DFT results

the gas-phase ion-pair formation e⁻ + LaCl → La⁺ + Cl⁻ + e⁻ by B2GP-PLYP-D3(BJ)//ωB97X-D3(BJ) (remark: not checked against measurements; a ground state's spin is unsure; an atom's spin-orbit lowering may be too small) => 0 K thermochemical threshold energy 7.25 eV
aqueous-phase reaction of CH₃COOH with SiF(NH₂)₂(NHSiH₃) to form SiF(NH₂)₂(OC(O)(CH₃)) and SiH₃(NH₂), undissociated species, c = 1 mol/L, pure H2O as implicit solvent only by LC-ωPBE-D3(BJ)/SMD//B3LYP-D4 (remark: checked against only a few measurements) => Gibbs free energy change for the reaction at 25 °C -13.6 kJ mol⁻¹